Within DFT-r2SCAN, hexagonal BaZrSe3 (P63/mmc) is found to have a volume of 29.0 Å3/atom.
Hf7O10F8 (P2/m) was studied in HSE06, of the electrons alone, at long wavelengths, where its birefringence Δn equals 0.260 and its optical index n equals 1.778.